r²SCAN, from the Fermi surface run on Nb5V4S (space group Amm2, no. 38) finished: direction-averaged plasma frequency = 3.52 eV
r²SCAN+rVV10, from the Fermi surface run on gamma-platinum dibismuthide finished: direction-averaged plasma frequency = 3.29 eV
r²SCAN+rVV10, from the Fermi surface run on zirconium tritelluride (space group P21/m, no. 11) finished: direction-averaged plasma frequency = 3.30 eV
r²SCAN+rVV10, from the Fermi surface run on Li2PdPt (space group P-6m2) finished: direction-averaged plasma frequency = 6.70 eV
r²SCAN, from the Fermi surface run on Ti3Rh5 (space group Pbam, no. 55) finished: direction-averaged plasma frequency = 3.06 eV
r²SCAN, from the Fermi surface run on Nb3Te2 (space group I4/mmm, no. 139) finished: direction-averaged plasma frequency = 4.30 eV
r²SCAN, from the Fermi surface run on Ta5Se2 (space group I4/mmm, no. 139) finished: direction-averaged plasma frequency = 3.74 eV
r²SCAN, from the Fermi surface run on Ba3Ni4P4H2 (space group P4mm, no. 99) finished: direction-averaged plasma frequency = 3.93 eV
PBE, from the Fermi surface run on La3Ga (space group Cmcm, no. 63) finished: direction-averaged plasma frequency = 2.42 eV
PBE, from the Fermi surface run on ZrNiGeSi2 (space group Cmmm, no. 65) finished: direction-averaged plasma frequency = 2.79 eV
r²SCAN+rVV10, from the Fermi surface run on SrNi2Ge (space group P63/mmc, no. 194) finished: direction-averaged plasma frequency = 5.29 eV
r²SCAN, from the Fermi surface run on YAlC (space group Cmcm, no. 63) finished: direction-averaged plasma frequency = 2.72 eV
PBEsol, from the Fermi surface run on HoAgSb2 (space group P4/nmm) finished: direction-averaged plasma frequency = 4.94 eV
r²SCAN+rVV10, from the Fermi surface run on Pt7Cu2AgAlO2 (space group R3m, no. 160) finished: direction-averaged plasma frequency = 5.29 eV
r²SCAN+rVV10, from the Fermi surface run on Pt2SbTe2 (space group P63/mmc, no. 194) finished: direction-averaged plasma frequency = 3.76 eV
r²SCAN+rVV10, from the Fermi surface run on Ti2In12N (space group P-3m1, no. 164) finished: direction-averaged plasma frequency = 6.03 eV